First-principles data

## silver bismuth sulfide [C2/c]
DFT-r2SCAN results
mean Bader basin volume (Ag): 20.6 Å³
mean Bader basin volume (Bi): 23.6 Å³
mean Bader basin volume (S): 25.1 Å³